DFT results

triniobium tin (Nb3Sn), slab cut parallel to the (111) plane, approximately 7 Å thick, with Zn on the outermost Sn sites
functional: PBE
density of electronic states g(E) within roughly 0.2 eV on either side of the Fermi level: 1.410 states/eV per atom